First-principles data

Within DFT (PBEsol), Rb2CuBr7 [I4/mmm] (remark: doubtful) is found to have a hole mass (harmonic mean over directions) of 0.912 m_e.
Within DFT (r2SCAN), TaV5Nb [P-1] (at 5 GPa) is found to have a lattice constant a of 5.320 Å, a lattice constant b of 6.796 Å, a lattice constant c of 6.853 Å, a density of 8.746 g/cm³, a mean distance to the nearest neighbour of 2.534 Å and a shortest distance from V to its first shell of neighbours of 2.479 Å.
Within GW (G₀W₀@HSE06), magnesium tin oxide (MgSnO₂) [#74] is found to have a calculated smallest direct gap of 3.487 eV.
Ti₉Al₃C₂N [#164] (-3.6% isotropic strain within the (101̄0) plane) was studied in rMS-RPBEl, where its density of states within about 0.4 eV of the Fermi level equals 0.682 states/eV per atom.
Within DFT (r2SCAN), the V-Mn-Mo compound V₄MnMo₃ [#229] is found to have a volume of 13.7 Å³/atom.
In₄AlSb₄As [#160] was studied in SG4, where its formation energy equals -0.02 eV/atom.
Al2Ga2N3As [P3m1] was studied in DFT (r2SCAN), where its density equals 4.804 g/cm³, its mean distance to the nearest neighbour equals 1.971 Å, its lattice constant a equals 3.330 Å, its lattice constant c equals 11.17 Å and its mean distance from the N site to its 4 nearest neighbours equals 1.983 Å.
the Hf-Zr-Pt-Bi compound HfZr₂Pt₄Bi₄ [#39] was studied in DFT (PBEsol), where its energy relative to the I-42m order equals 4.246 meV/atom.
TaNb3B4 [Pm-3m] (-0.8% uniaxial strain along [110]) was studied in hybrid DFT (HSE06), where its density of states within about 0.2 eV of the Fermi level equals 0.140 states/eV per atom, its energy relative to the unstrained cell equals 0.932 meV/atom and its uniaxial stress, positive in tension equals -3.076 GPa.
Ba₅Bi₂OSe [#123] was studied in TPSSh, where its calculated smallest direct gap equals 0.987 eV and its median energy of the optical transitions equals 3.892 eV.
La3ZnO [Pm-3m] was studied in MACE-MPA-0 (machine-learned potential), where its lowest optical phonon at the zone centre (negative if imaginary) equals 33.72 cm⁻¹.
Within DFT (PBEsol), magnesium lanthanum tantalum oxide (Mg₂LaTaO₆) [#148] (remark: doubtful: two programs disagree under PBEsol) is found to have a mean electron effective mass of 1.12 m_e.
Within hybrid DFT (HSE06), potassium uranium fluoride (KUF₆) [#148] (remark: doubtful) is found to have an elastic constant C44 of 4.15 GPa, a Poisson's ratio (Hill average) of 0.302, a longitudinal speed of sound in a polycrystal of 1.855 km/s, a transverse speed of sound in a polycrystal of 0.987 km/s and an elastic Debye temperature of 125.7 K.
Rb2CdPbTe4 [P4/nbm] was studied in MS-B86bl (remark: doubtful: it includes the strain energy of another functional's geometry), where its energy relative to the I-42m order equals 4.812 meV/atom.
In₂Ga₃As₂Sb₃ [#160] (+0.8% isotropic strain within the (0001) plane) was studied in DFT (PBEsol), where its volume equals 28.8 Å³/atom.
Within PET-OMat-S (machine-learned potential), the Ti-Co compound Ti₄Co₃ [#148] is found to have a bulk modulus of 144 GPa.